- strontium calcium telluride (Sr4CaTe5) (I4/mmm, tetragonal), (001) facet, top layer SrTe, then SrTe and CaTe: r²SCAN+rVV10 vertical relaxation of surface strontium (negative towards the centre of the slab) -0.09 Å, vertical relaxation of surface tellurium (negative towards the centre of the slab) 0.05 Å
- CsAsSe2 (Pbca, orthorhombic), substitutional P impurity at the Se site, Wyckoff 8c, x = 0.02, y = 0.63, z = 0.72, in the chemical potential limit that most favors the defect: r²SCAN+rVV10 with HSE06 band edges (remark: further charges may be stable) formation energy at the VBM for charge state +1 1.64 eV, formation energy at the VBM for charge state 0 1.46 eV, formation energy at the VBM for charge state -1 2.40 eV
- Ba3Mn0.5V1.5O8 (R-3m, rhombohedral), random solid solution: r²SCAN+U mean first-shell distance R for Mn–O pairs 1.69 Å, mean first-shell distance R for V–O pairs 1.71 Å
- calcium mercury bromide (CaHg3Br8) (R-3m, rhombohedral): r²SCAN+rVV10 layer thickness between outermost atomic planes 3.24 Å, layer strain upon isolation from the bulk -0.2 %, bulk interlayer spacing 6.31 Å, shortest distance between atoms in adjacent layers 3.85 Å